{"formula": "permingeatite (Cu₃SbSe₄)", "xc": "DFT (r2SCAN)", "mass density [g cm⁻³]": 5.77, "ΔE vs. competing phases [meV/atom]": -7, "cohesive energy [eV atom⁻¹]": 3.28, "D(EF) [per eV per atom]": 0.25, "measured": "density 6 g/cm³ (298 K, pycnometric)"}
{"formula": "Na5InS4", "sg": "P21/m", "xc": "DFT (r2SCAN)", "net magnetic moment μ [μB/atom]": 0.0}
{"formula": "cubic Sn₄Pt₃U₃", "sg": "#220", "xc": "DFT (r2SCAN)", "mass density [g cm⁻³]": 12.51, "ΔE vs. competing phases [meV/atom]": 16, "cohesive energy [eV atom⁻¹]": 5.32, "D(EF) [per eV per atom]": 0.97}
{"formula": "CaAl2P2", "sg": "R-3m", "xc": "hybrid DFT (HSE06)", "V/N [Å³/atom]": 21}
{"formula": "Co2Ga2Ge", "sg": "P-3m1", "case": "(01-11) surface, no spin", "xc": "DFT (r2SCAN)", "surface energy per unit area [J m⁻²]": 1.4}
{"formula": "Pb2Pa2O7", "sg": "Cmmm", "case": "interstitial H", "xc": "r²SCAN, against HSE06's band edges", "donor energy level below the bottom of the conduction band [eV]": 0.66, "depth ΔE of the deepest defect level from the closer of Ec and Ev [eV]": 0.66, "acceptor transition level relative to the valence band maximum [eV]": 2.54, "formation energy of H_i⁺ at the VBM [eV]": -1.09}
{"formula": "rhombohedral Bi₃La₄Te(011̄8) slab", "sg": "#166", "xc": "r²SCAN+rVV10", "work function φ [eV]": 3.3}
{"formula": "orthorhombic InZnAsTe", "sg": "#31", "xc": "the study of doping limits (r²SCAN+rVV10, against HSE06's band edges)", "p-type doping limit above the VBM [eV]": 0.04, "n-type doping limit below the CBM [eV]": 0.11, "minimum of the electron and hole doping limits [eV]": 0.04}
{"formula": "NdNi3Ga2", "sg": "P-62m", "case": "(10-10) surface", "xc": "DFT (r2SCAN)", "remark": "on (10−10), S next to Ga and Nd, H to Ni", "r2SCAN energy of H₂S fragments coadsorbed on neighboring sites [eV]": -1.94}
{"formula": "triclinic Pd₄Ge", "sg": "#2", "case": "oxygen in an interstitial position", "xc": "DFT (r2SCAN)", "binding energy of a single interstitial O atom [eV]": -0.09, "V(host + one O atom) − V(host) [Å^3]": 11.2, "change in total magnetization of the cell upon insertion of one O atom [Bohr magnetons]": 0.00}
{"formula": "CsLaTe2", "sg": "R-3m", "xc": "G0W0@r²SCAN", "calculated fundamental band gap from G₀W₀ [eV]": 2.67}
{"formula": "orthorhombic ZrGe₂(021) slab", "sg": "#63", "xc": "DFT (r2SCAN)", "hydrogen adsorption energy calculated with the r²SCAN functional [eV]": -0.19}
{"formula": "cubic V₈C₇", "sg": "#212", "case": "chlorine in an interstitial position", "xc": "DFT (r2SCAN)", "binding energy of a single interstitial Cl atom [eV]": -1.93, "V(host + one Cl atom) − V(host) [Å^3]": 13.1, "change in total magnetization of the cell upon insertion of one Cl atom [Bohr magnetons]": 0.00}
{"formula": "PrTaO4", "sg": "P21/c", "xc": "r²SCAN+rVV10", "mass density [g cm⁻³]": 8.02, "ΔE vs. competing phases [meV/atom]": 13}
{"formula": "hexagonal PdSrAs(112̄4) slab", "sg": "#194", "xc": "DFT (r2SCAN)", "surface energy per unit area [J m⁻²]": 0.9}
{"formula": "orthorhombic W₂V₃O₁₂", "sg": "#60", "xc": "r²SCAN+U", "formation energy from the elements [eV atom⁻¹]": -2.3}